{"formula": "beta-Si3N4", "sg": "P63/m", "case": "Ge on Si's site next to a vacancy of N, on the N site with 3 Si neighbours at a mean 1.74 Å, net spin 1 μB at charge -2 and 0 μB at charge -3, in a metastable form at charge -2", "xc": "DD-r2SCAN", "remark": "it has rearranged away from the named sites", "charge-state transition level (3-/2-) referenced to the VBM [eV]": 4.69, "charge-state transition level (3-/2-) under the CBM [eV]": 2.26}
{"formula": "c-silicon", "case": "Li–vacancy defect pair (Li_i–Va_Si), net spin 2 μB at charge -1 and 1 μB at charge -2", "xc": "r2SCAN", "remark": "the spin is unsure; one charge would lose its carrier to a band; this method missed its lab check", "charge-state transition level (2-/-) referenced to the VBM [eV]": 0.79, "charge-state transition level (2-/-) under the CBM [eV]": -0.02}
{"formula": "a vacancy of Sn in free-standing monolayer SnO", "xc": "r2SCAN+rVV10 with spin–orbit coupling", "remark": "such values missed their lab check", "charge-state transition level (0/+) referenced to the VBM [eV]": 0.04, "charge-state transition level (0/+) under the CBM [eV]": 3.37, "ε(+1/0) vs. vacuum [eV]": -5.82, "charge-state transition level (-/0) referenced to the VBM [eV]": 0.94, "charge-state transition level (-/0) under the CBM [eV]": 2.47, "ε(0/-1) vs. vacuum [eV]": -4.92}
{"formula": "In_ad on free-standing ML 2H-MoSe2", "xc": "dielectric-dependent range-separated hybrid r2SCAN", "remark": "such values missed their lab check", "charge-state transition level (0/+) referenced to the VBM [eV]": 1.64, "charge-state transition level (0/+) under the CBM [eV]": 0.79, "ε(+1/0) vs. vacuum [eV]": -4.34}
{"formula": "orthorhombic yttrium fluoride", "case": "Ge replacing Y (Ge_Y)", "xc": "G0W0@r2SCAN + r2SCAN relaxation energies", "remark": "the host's gap may be too narrow; not converged with the cell's size; not checked against measurements", "charge-state transition level (-/+) referenced to the VBM [eV]": 5.39, "charge-state transition level (2-/-) referenced to the VBM [eV]": 9.99}
{"formula": "alpha-quartz GeO2", "sg": "P3121", "case": "interstitial Mg", "xc": "DD-RSH-CAM", "remark": "a lower state may be missing; the host's gap may be too wide; this method missed its lab check", "charge-state transition level (0/2+) referenced to the VBM [eV]": 5.98, "charge-state transition level (0/2+) under the CBM [eV]": 2.69}
{"formula": "alpha-aluminum fluoride", "case": "interstitial Co atom (Co_i)", "xc": "HSE06", "remark": "a lower state may be missing; less sure for a partly filled d or f shell; the host's gap may be too narrow; this method missed its lab check", "charge-state transition level (+/2+) referenced to the VBM [eV]": 5.46, "charge-state transition level (+/2+) under the CBM [eV]": 5.08, "charge-state transition level (-/+) referenced to the VBM [eV]": 8.90, "charge-state transition level (-/+) under the CBM [eV]": 1.63}
{"formula": "HfO2 (hafnium oxide)", "sg": "Pca2_1, No. 29", "case": "Nb replacing Hf (Nb_Hf)", "xc": "DD-RSH-CAM", "remark": "less sure for a partly filled d or f shell; this method missed its lab check", "charge-state transition level (0/+) referenced to the VBM [eV]": 4.41, "charge-state transition level (0/+) under the CBM [eV]": 2.70, "charge-state transition level (-/0) referenced to the VBM [eV]": 5.02, "charge-state transition level (-/0) under the CBM [eV]": 2.08, "charge-state transition level (3-/-) referenced to the VBM [eV]": 6.28, "charge-state transition level (3-/-) under the CBM [eV]": 0.82}
{"formula": "wurtzite indium nitride", "case": "Ta replacing In (Ta_In)", "xc": "r2SCAN with HSE06 band edges + a hydrogenic model with r2SCAN's band mass", "remark": "an unsure finite-size correction; spin-orbit coupling matters here, and is left out; less sure for a partly filled d or f shell; this method missed its lab check", "charge-state transition level (+/2+) referenced to the VBM [eV]": 0.66, "charge-state transition level (+/2+) under the CBM [eV]": 0.02, "charge-state transition level (0/+) referenced to the VBM [eV]": 0.67, "charge-state transition level (0/+) under the CBM [eV]": 0.01}
{"formula": "diamond-cubic germanium", "sg": "Fd-3m, No. 227", "case": "substitutional S dopant (S_Ge), net spin 1 μB at charge +1 and 0 μB at charge 0", "expt.": "Ge (Fd-3m): defect level below the conduction band = 0.3 eV (for S, donor (+/0), substitutional)", "xc": "HISS", "remark": "it has rearranged away from the named sites; this method missed its lab check", "charge-state transition level (0/+) referenced to the VBM [eV]": 0.57, "charge-state transition level (0/+) under the CBM [eV]": 0.49}
{"formula": "NH2 on S's site in free-standing monolayer 2H-WS2", "xc": "rev-vdW-DF2", "remark": "such values missed their lab check", "charge-state transition level (0/+) referenced to the VBM [eV]": 1.00, "charge-state transition level (0/+) under the CBM [eV]": 0.87, "ε(+1/0) vs. vacuum [eV]": -4.93, "charge-state transition level (-/0) referenced to the VBM [eV]": 1.73, "charge-state transition level (-/0) under the CBM [eV]": 0.14, "ε(0/-1) vs. vacuum [eV]": -4.20}
{"formula": "B3 aluminum antimonide", "case": "O replacing Sb (O_Sb)", "xc": "HSE06", "remark": "spin-orbit coupling matters here, and is left out; this method missed its lab check", "charge-state transition level (-/+) referenced to the VBM [eV]": 0.72, "charge-state transition level (-/+) under the CBM [eV]": 1.03}